{"compound": "rocksalt ScS", "space_group": "Fm-3m, cubic", "method": "PET-MAD-S 1.6 (machine-learned potential)", "remark": "without LO-TO splitting", "highest phonon wavenumber at q = 0 (without LO–TO splitting) [cm^-1]": 324}
{"compound": "InAl2P3", "space_group": "I-4m2", "method": "r2SCAN", "remark": "without LO-TO splitting", "highest phonon wavenumber at q = 0 (without LO–TO splitting) [cm^-1]": 439}